DFT-PBEsol run on CdRhPdZn (space group F-43m) finished: electronic density of states near the Fermi level (within about 0.2 eV) = 0.238 states/eV per atom, average electron speed at the Fermi level = 7.548 10⁵ m/s, G_VRH = 55.60 GPa, modulus of elasticity (Hill average) = 150.0 GPa, elastic stiffness c11 = 210.3 GPa, elastic stiffness c12 = 143.4 GPa